With r²SCAN+rVV10, we obtain for a free-standing (110)-oriented anatase TiO₂ film (I41/amd, 8 cation layers thick) (adsorbate-free) (remark: not checked against measurements) a cation layer 1–2 spacing (surface layer = 1, avg. of both sides) of 0.765 angstrom, a cation layer 2–3 spacing (surface layer = 1, avg. of both sides) of 1.707 angstrom, a cation layer 3–4 spacing (surface layer = 1, avg. of both sides) of 1.074 angstrom and a cation layer 4–5 spacing (surface layer = 1, avg. of both sides) of 1.582 angstrom.

With HSE06 on r²SCAN geometries, we obtain for a Ga atom (bonded to 4 O; 3.93 Å from the defect) at an O vacancy holding one H (charge -1; as H on metal; the missing O was bonded to 4 Ga; nearest metals Ga at 1.9 Å, Ga at 2.1 Å, Ga at 2.2 Å, Ga at 2.3 Å and Ga at 3.2 Å) in amorphous Ga2O3 (remark: such values missed their lab check; a learned potential made the glass; metals trap two of the electrons, and in HSE06 such forms are almost never as stable as charge +1) a ⁷¹Ga quadrupole coupling C_Q (eQV_zz/h) of 12.8 MHz.

With LC-ωPBE-D3(BJ)/SMD//B3LYP-D4 with no outer waters and a literature proton hydration energy, we obtain for the aqueous half-reaction [Cu(C5H7NO4)(H2O)3] + e⁻ ⇌ [Cu(C5H7NO4)(H2O)]⁻ + 2 H2O (ligand, in any protonation state: L-glutamate) (remark: the same calculation in ωB97M-V/SMD missed its lab check; the method's mean absolute error on like measurements is 0.44 V) a standard reduction potential vs. SHE of 0.18 V.

Calculations on an O atom (bonded to 4 Ga at 1.92 to 2.14 Å) in a-Ga-Zn-O (cation ratio Ga:Zn = 1:1) (undefected host, quenched structure no. 2) with r²SCAN with semicore states (remark: such values missed their lab check; a learned potential made the glass) yield a C_Q(¹⁷O) of 3.42 MHz.